Task: estimate the r2SCAN shifted to the HSE06 gap result for orthorhombic LiMo$_{2}$O$_{5}$(AsO$_{4}$) (Pmmn).
Answer: n$_{∞}$ 1.94, optical dielectric constant 3.74, refractive index at 589 nm 1.99, Δn (long-wavelength limit) 0.187, optical anisotropy Δn (589 nm) 0.202 and constringence 26

Task: estimate the r2SCAN+rVV10 result for C17H13AgClN3O4S (P-1).
Answer: C$_{11}$ 31.0 GPa, C$_{12}$ 12.1 GPa, C$_{13}$ 22.2 GPa, C$_{22}$ 28.4 GPa, C$_{23}$ 17.7 GPa and C$_{33}$ 101 GPa